Benchmark for La2O2S (P-3m1)

Lattice thermal conductivity at 300 K
- calculated, Boltzmann equation in PET-MAD, on a structure that the potential relaxed and DFT didn't, by the Boltzmann equation in a learned potential: 9.27 W/(m K)
- calculated, Boltzmann equation in PET-OMat, on a structure that the potential relaxed and DFT didn't, by the Boltzmann equation in a learned potential: 8.53 W/(m K)
- lab: 0.05 W/(cm K), or 5 W/(m K) (thermal conductivity, hexagonal, single crystal)